Compound	Space group	Theory	Reflectance (450 nm) [%]	Reflectance (550 nm) [%]	Reflectance (633 nm) [%]	Reflectance (650 nm) [%]
Ir₃Ti₂Sc	P4/mmm	r2SCAN meta-GGA	52	55	57	57
ZnZr₅Sb₃	P6₃/mcm	r2SCAN meta-GGA	43	51	54	54
MnCdCu₂S₄	I4̄2m	r2SCAN meta-GGA	26	14	7	6
ZnPt₆Ba₂As	C2/m	r2SCAN meta-GGA	51	51	50	49